First-principles data

| formula | case | functional | remark | segregation energy of the most favorable segregation site, with respect to an interstitial site in bulk RuAl (negative for binding) [eV] |
|---|---|---|---|---|
| RuAl (CsCl prototype), Σ3 (112)[1-10] symmetric tilt GB, F interstitial | one impurity atom per 0.87 nm² | r2SCAN | not checked against measurements; the host has moments that may be an artifact | -1.40 |